According to r2SCAN+rVV10, the reaction PH2C(CH3)3(g) → PHC(CH3)3* + H* (dissociative adsorption; PHC(CH3)3 goes to the In atom and H to the P atom) at two bonded surface atoms (bare In and bare P) on clean InP(110) (1.47 nm² cell) has a post-reaction bond distance R(P-In) of the newly formed bond of 2.53 Å and a post-reaction bond distance R(H-P) of the newly formed bond of 1.42 Å. At the r2SCAN+rVV10 level, the reaction Si-O + H2O → Si-OH + H-O of one molecule with one Si-O bond in La₂Si₂O₇ glass (at one 1.62 Å bond picked for a low product, with the attacked Si bonded to 4 O, and the leaving O to 1 Si and 2 La at angles of 100° and 145° to the bond, before the molecule comes) (remark: a learned potential made the glass) shows a QTAIM charge of the attacked Si center of 3.23 e and a Bader charge q(O) of the leaving atom of -1.54 e.